Simulation summary

Formula  Space group  Case  Functional  Remark  CBM depth below vacuum [eV]
tetragonal PbCaBa(101) surface  P4/nmm  13.3 Å slab  HISS  -  3.8
orthorhombic MnKO4(001) surface  Pnma  7.4 Å slab  LDA+U  -  5.4
Sr2SeBr2  -  nanosheet  r²SCAN+D3(BJ)  -  3.1
CaYIr  -  (110) film, about 7 Å thick  r²SCAN  -  3.1
RbAu3Si  R3m  (11-20) surface, 10.2 Å film  TASK  -  3.2
TeO3  -  N atom occupying an O lattice site in a sheet, 1/24 substitution  HSE  -  6.5
Sb4STe5  Cm  sheet, 1 layer  HLE17  doubtful  5.2
monoclinic ZnPb2O2Cl2  C2/m  nanosheet, 2-layer slab  rev-vdW-DF2  -  3.1
MgCd4S3Te2  I-4m2  (100) surface, 8.6 Å film  r²SCAN  -  4.0
CaPS3  -  nanosheet  r²SCAN-L  -  3.9
orthorhombic Zn2CdS3(100) surface  Imm2  7.7 Å slab  HSE  -  3.5
tetragonal MnTl2SiSe4(100) surface  I-42m  11.9 Å slab  GGA-PBEsol  not the ground state  5.0
InAlSe2  Cc  (010) surface, 13.0 Å film  HSE  -  3.6
trigonal Mo2TiSiC4(11-20) surface  P3m1  5.0 Å slab  HSE  doubtful: this k-mesh is coarse for a metal  3.9
K2CdSnS4  I-4  (100) surface, 7.2 Å film  HISS  -  3.3
K5H4F  Immm  (100) surface, 5.9 Å film  GGA-PBEsol  -  0.8
SnAs  -  nanosheet  HISS  -  3.9
trigonal Zn2Cd3MgS6(10-10) surface  P31m  17.9 Å slab  GGA-PBEsol  -  4.2
monoclinic Sc4BBr3Cl2(010) surface  C2/m  3.6 Å slab  HSE  -  2.5
In2SeS  -  neutral missing Se atom in a sheet, cell size N_atoms = 32  GGA-PBEsol  doubtful  4.5
tetragonal Zn2CdPbSe4(100) surface  I-4  12.2 Å slab  r²SCAN  doubtful: the cells may differ in a second way, such as a distortion that only some of them made, so their differences needn't come from the stated change  4.3
monoclinic BaH4O2Br2(001) surface  C2/c  15.2 Å slab  HSE12s  -  1.6
monoclinic Ga5InTe4S2  Cm  nanosheet, 1-layer-thick film  PBEsol+D3(BJ)  doubtful  3.7
GaAl4AsSb4  R3m  (11-20) surface, 4.3 Å film  PBEsol+D3(BJ)  -  3.6
Au2BrI  P42cm  sheet, 2 layers  TASK  doubtful  2.5
rhombohedral Ga2In2STe3(11-20) surface  R3m  4.1 Å slab  GGA-PBEsol  -  4.6
tetragonal Zr2N2O(100) surface  I4/mmm  6.0 Å slab  r²SCAN+rVV10  -  2.1
orthorhombic PtCaH4(100) surface  Immm  3.9 Å slab  DFT-LDA  -  3.7
Pb6S5Te  P2/m  (110) surface, 3.7 Å film  r²SCAN  -  3.5
MgCd2Zn2Se5  R3m  (11-20) surface, 8.3 Å film  HSE03  -  3.8
rhombohedral AuRbCsCl(11-20) surface  R3m  12.0 Å slab  r²SCAN  -  1.6
Mg2Zn3S3Te2  R3m  (11-20) surface, 4.1 Å film  WC  -  2.6